{"compound": "WTaRuNi", "space_group": "Pmmm", "method": "HSE", "formation energy per atom [eV/atom]": -0.08}
{"compound": "tetragonal ScCu₂NiB", "space_group": "No. 123", "method": "SevenNet-0 (machine-learned potential)", "wavenumber of the lowest-lying optical phonon at the Brillouin zone centre (negative if imaginary) [cm-1]": -157.1}